Calculated properties

formula  space group  functional  remark  enthalpy of formation [eV atom⁻¹]
trigonal ScAu2AgGa2  P-3m1  DFT (PBEsol)  -  -0.48
tetragonal Cs2RuClBr5  I4mm  DFT (PBEsol)  -  -1.19
hexagonal HfZrCN  P-6m2  revTPSS  doubtful: it includes the strain energy of another functional's geometry  -1.35
tetragonal HfTa5Sn2  P-4m2  PET-OMat-S (machine-learned potential)  -  -0.04
tetragonal Ti2NiGa  P4/mmm  DFT (PBEsol)  -  -0.44
rhombohedral ordered ZnS0.8Te0.2  R3m  DFT (r2SCAN)  -  -0.86
tetragonal CuSc2InN  P4/mmm  rev-vdW-DF2  -  -0.79
orthorhombic Ga3AlPBi2As  Pmm2  PET-MAD-S 1.6 (machine-learned potential)  -  -0.19